formula & case & theory & remark & a$_{iso}$ (183W, atom with the most spin, q = -1) [MHz] \\
\hline
a Se vacancy with added 2 H near the interface of amorphous HfO2 on monolayer WSe2 & 1.6 Å into the monolayer WSe2 from interface 1 & HSE06+D3(BJ) & one site in one model; this method missed its lab check & -36.6 \\